Calculated properties

HfZr2Ta3N6 [Pmm2], +1% (010) biaxial strain by r2SCAN+SOC => D(E) averaged from about 0.4 eV below to about 0.4 eV above EF 0.347 states/eV per atom
ordered Mg0.75Zn0.25O [P-3m1], ordered P-3m1 structure with 50% unlike-atom pairs by DFT (PBE) => formation energy from the elements -2.36 eV/atom
niobia [I4/mmm] by DFT (PBEsol) (remark: doubtful) => cell length c 9.605 Å
Ga3Al3NP5 [Pmm2], in the unit cell of Ga3Al3NAs5 by DFT (PBE) => calculated electronic band gap 0.91 eV
BiSb3S2Te4 [R3m], +2.4% biaxial strain in the (001) plane by HSE06 hybrid DFT (remark: doubtful: the gap is so narrow that the bands may be crossed or inverted) => calculated direct gap Eg,dir 0.119 eV
Ca2FeSbO6 [P21/m], +4.5% (100) biaxial strain by optB88-vdW (remark: not the ground state) => net magnetization 0.48 Bohr magnetons per atom
InAl5N5Sb [P3m1], +1% (0001) biaxial strain by r2SCAN meta-GGA => average volume per atom 14.2 Å³ per atom
BiSbSe4 [Cmmm] by MACE-MPA-0 (machine-learned potential) => average volume per atom 30.9 Å³ per atom